cubic AgHg3Li12 [Pm-3m] by PW91 (remark: doubtful) → energy of mixing from HgLi3 and AgLi3 in the Fm-3m structure 4.741 meV/atom
cubic Ag3HgLi12 [Pm-3m] by PW91 (remark: doubtful) → energy of mixing from HgLi3 and AgLi3 in the Fm-3m structure 5.705 meV/atom